DFT results

According to r2SCAN meta-GGA, Y8P4S3 in #12 has a C44 of 45.2 GPa, a C55 of 44.4 GPa, a C66 of 43.1 GPa, a C15 of 0.7 GPa, a C25 of 0.8 GPa and a C35 of 0.9 GPa.